When PtAu2Zn2 in Cmmm is calculated with r²SCAN, the colour CIELAB (L*) is 82, the colour CIELAB (a*) is 1, the colour CIELAB (b*) is 9 and the colour CIELAB (C*) is 9.